When a surface Ru atom (bonded to 9 Ru, and to C of the adsorbate; 0.1 Å above the adsorbate-free surface's top heavy atom) beside intact adsorbed CO2 on Ru(0001) (clean surface) (coverage = 0.99/nm2) is calculated with RPBE ΔSCF on r2SCAN+rVV10 geometries, the Ru 3d5/2 core-level binding energy relative to EF (calibrated against one experimental peak) is 279.72 eV and the Ru 3d5/2 relative binding energy (substrate line set to zero) is -0.27 eV. We ran RPBE ΔSCF on r2SCAN+rVV10 geometries on a surface Ru atom (bonded to H, 6 Al and 4 Ru; 0.1 Å above the adsorbate-free surface's top heavy atom) beside reacted EtSH (split into C2H5S (on Ru) and H (on Ru)) on RuAl(110) (clean surface) (coverage = 1.00/nm2) (remark: its lab check passed, but had no case like this; its calibration, in a metal, may not carry over; other products may be lower) and found that its Ru 3d5/2 core-level binding energy relative to EF (calibrated against one experimental peak) is 278.65 eV.